First-principles data

| Formula | Symmetry | Case | Functional | Result | experiment |
|---|---|---|---|---|---|
| tetragonal barium titanate | P4mm | - | r2SCAN+rVV10 | calculated band gap Eg 2.23 eV | band gap = 3.3 eV (tetragonal) |
| Sc₂Mo | C2/m | - | r²SCAN | bulk modulus B 79 GPa | - |
| Ba4Cu2O7 | C2/m | temperature: 900, bands: hse06, carriers: electrons, doping: 19 | perturbation theory (r2SCAN+U) | electronic dielectric constant supplied to AMSET 5.2 | - |
| SrCaCd₂O₄ | Cmmm | - | HSE | calculated band gap Eg 1.54 eV | - |
| CuMg2GaS4 | I-42m | - | r²SCAN | net magnetic moment μ 0.00 μB/atom | - |
| BaLaCuSe₃(001) slab | Pnma | - | r2SCAN+rVV10 | γ_surf 0.71 J/m² | - |
| YNiGe₂ | Cmcm | - | r2SCAN+rVV10 | formation energy -0.77 eV atom⁻¹ | - |
| Ta₃V₂B₆ | Cmmm | - | the Boltzmann equation for a metal (r2SCAN, scaled by Ziman's formula, with PBEsol's spin-orbit correction) | phonon-limited resistivity at 77 K from the Ziman formula (r2SCAN, including any spin-orbit correction) 1.01 μΩ·cm | - |
| Ni₃RhAl₄ | P4/mmm | - | r²SCAN | electron-phonon resistivity at 300 K 7.5 μΩ·cm | - |
| CaCdO2 | R-3m | - | HSE | formation energy -2.03 eV atom⁻¹ | - |
| TaNbO₄ | P2₁ | - | r²SCAN | modulus of rigidity (G) 88 GPa; Young modulus 236 GPa | - |
| RbPbAsO₄ | Pnma | - | Meep, on r2SCAN+rVV10 with the gap of HSE06 | metalens zone efficiency at 365 nm 52.4 % | - |
| Ca5Bi6O8Cl12 | Immm | (001) surface | r²SCAN | γ_surf 0.37 J/m² | - |
| orthorhombic perovskite calcium zirconate | - | - | Boltzmann equation in r2SCAN | coherence fraction κC/(κP + κC) at 300 K from r2SCAN BTE calculations 15.44 %; κL anisotropy (max/min) at 300 K from the r²SCAN phonon BTE 1.17; smallest principal value of the lattice thermal conductivity tensor at 300 K from the Boltzmann transport equation with r²SCAN 3.96 W/(m·K); mean relative phonon linewidth at 300 K (BTE, r2SCAN) 2.85 %; directionally averaged lattice contribution to the thermal conductivity at 300 K (DFT, r2SCAN) 4.3 W/(m·K) | thermal conductivity = 4.6 W/(m K) (commercial dielectric ceramic grade) |
| Hf5ZnSb3 | P63/mcm | - | r2SCAN+rVV10, from the optical spectrum | intraband plasma energy ħω_p 2.82 eV | - |
| LaBiSe | P4/nmm | - | r²SCAN | modulus of rigidity (G) 39 GPa; Young modulus 95 GPa | - |
| ZnAu₂SnSe₄ | I4̄ | - | HSE | ρ_calc 7.11 g/cm3; E_hull (compound itself excluded from the hull) 75 meV per atom | - |
| CaBi₂O₆ | P3̄1m | - | r²SCAN | formation energy -1.47 eV atom⁻¹ | - |
| CsPt2S3 | R-3m | - | r2SCAN, of the electrons alone, at long wavelengths | n_max − n_min 1.034; n 2.672 | - |
| GaMoO₃(110) slab | C2/c | - | r2SCAN+U | γ_surf 1.31 J/m² | - |
| CrB-type strontium monogermanide | Cmcm | - | r²SCAN | phonon-limited resistivity at 300 K along the most conductive direction (r2SCAN, with any spin-orbit correction) 22.13 μΩ·cm | - |
| Al2C4As2N2H16S7 | C2/c | - | r2SCAN+rVV10 | net magnetic moment μ 0.00 μB/atom | - |
| Ga₇AlAs₈ | F4̄3m | - | r²SCAN | bulk modulus B 73 GPa | - |
| NaAs | P212121 | - | strained cells' levels (r2SCAN, without spin-orbit coupling) | hole deformation potential Ξh 0.7 eV | - |
| Sr₂Hf₃O₈ | C2/m | - | r²SCAN | average volume per atom 15.2 Å³ per atom | - |
| Mg2ScCr3Se8 | R-3m | - | r²SCAN | bulk modulus B 68 GPa | - |
| Y₂ScN₃ | P3̄m1 | - | B3LYP | average volume per atom 13.8 Å³ per atom | - |
| AgZnGaTe₃ | Cm | - | Boltzmann equation in r2SCAN+rVV10 | off-diagonal share of the phonon thermal conductivity at 300 K (r2SCAN including dispersion interactions) 2.15 %; κL anisotropy (max/min) at 300 K from the r²SCAN phonon BTE 1.36; smallest principal value of the lattice thermal conductivity tensor at 300 K from the Boltzmann transport equation with r²SCAN 2.55 W/(m·K); mean phonon Γ/ω (r2SCAN+vdW, 300 K) 2.2 %; directionally averaged lattice thermal conductivity κL at 300 K from the r2SCAN phonon BTE 2.94 W/(m·K) | - |
| Ti₆ON₅(101̄) slab | C2/m | - | r²SCAN | WF 2.58 eV | - |
| Mg₂ZrO₄ | P4₁22 | - | r²SCAN | average volume per atom 11.8 Å³ per atom | - |
| Bi2Te3-type indium(III) telluride | R3̄m | - | r2SCAN+rVV10 | plasma frequency along the a axis 2.07 eV; b-axis plasma energy ħω_p 2.07 eV; plasma frequency ωp along c 2.95 eV; free-carrier plasma frequency along the direction where it is highest 2.95 eV | - |
| Hf₄ZrN₅ | I4/m | - | GGA-PBEsol | average volume per atom 11.5 Å³ per atom | - |